Computed values

We ran r²SCAN+rVV10 on RbHgAuSe2 (P2/c) and found that its electric field gradient (EFG) V_zz at mercury nuclei is 15.8 ×10²¹ V/m² and its η of the EFG at Hg is 0.82. When K2CaSi2O5(CO3) (P6_322) (at 300 K) is calculated with r2SCAN, the κ_ph ∥ a is 2.8 W m-1 K-1, the b-axis lattice thermal conductivity is 2.8 W m-1 K-1 and the κ_L along c is 1.5 W m-1 K-1. When V_Sn in Ag2BeSnSe4 (I-4) is calculated with HSE06, the double donor level (+1/+2) above E_v is 0.40 eV, the double donor level (+1/+2) below E_c is 1.04 eV, the donor level (0/+1) above E_v is 0.44 eV and the donor level (0/+1) below E_c is 1.00 eV. When KF5 (P-1) is calculated with r2SCAN, the F–F nearest-neighbor distance is 1.46 Å and the closest K–F contact distance is 2.63 Å. When ScTi2Pd2In3 (Amm2) is calculated with r2SCAN, the AFM–PM transition temperature T_N is 117 K. When NbMnAu2 (P4/mmm) is calculated with r²SCAN with spin–orbit coupling, the m_L(Mn) with spins along the c direction is 0.006 μ_B and the orbital magnetic moment of manganese with spins along the a axis is -0.001 μ_B. When Bi4Au3O12 (Im-3) is calculated with r2SCAN, the electric field gradient (EFG) V_zz at gold nuclei is 15.0 ×10²¹ V/m² and the η of the EFG at Au is 0.18. When Sr3MnHf2O9 (P-3m1) is calculated with r²SCAN with spin–orbit coupling, the Mn orbital moment for magnetization along [−0.14 −0.29 1] is -0.021 μ_B. We ran r²SCAN with spin–orbit coupling on CrMnIr2 (Pmm2) and found that its magnetic anisotropy constant K is 6.63 MJ/m³ and its magnetic anisotropy ΔE is 1.1 meV per magnetic atom. When LiMg4PdAu2 (R-3m) is calculated with r2SCAN, the η of the EFG at Au is 0.00, the Au quadrupolar coupling constant C_Q (absolute value) is 16.7 MHz and the frequency of the uppermost Au NQR line is 8.36 MHz. We ran r2SCAN on Ba2YbTaO6 (R-3) and found that its DOS effective mass m_d* of the conduction band is 6.7 m_0, its effective conduction band density of states (300 K) is 4.4e+20 cm^-3, its energy of the next same-spin conduction band above the lowest conduction band is 2.73 eV, its opposite-spin CB edge relative to the overall CB minimum is 2.61 eV, its hole effective mass m_h* is 3.8 m_0 and its m_h* (DOS) is 3.8 m_0. We ran HSE06 on Ba4Fe3O10 (Cmce) and found that its calculated E_g is 1.00 eV. We ran r2SCAN on CuF3 (P6322) and found that its rms vibrational amplitude of copper along a single axis at T = 298 K is 0.065 Å and its rms vibrational amplitude of fluorine along a single axis at T = 298 K is 0.089 Å. We ran r2SCAN on BaSrCa2Rh (P4/mmm) and found that its electric field gradient (EFG) V_zz at rhodium nuclei is 0.14 ×10²¹ V/m². We ran r2SCAN on Nb6Cr5Al (Immm) and found that its Ranganathan–Ostoja-Starzewski anisotropy index is 0.58. When the (Hf_Al–Hf_Al) defect complex in rhombohedral perovskite LAO is calculated with r2SCAN (remark: the host may rearrange around Hf_Al–Hf_Al(0); the host may rearrange around Hf_Al–Hf_Al(-1)), the acceptor level (-1/0) above E_v is 4.49 eV.